Rb3H3O (space group Cmc21, No. 36)
functional: r²SCAN+rVV10
mean atomic volume: 21 Å^3/atom

Ga6S7 (space group P3m1, No. 156)
functional: DFT-PBEsol
mean atomic volume: 22 Å^3/atom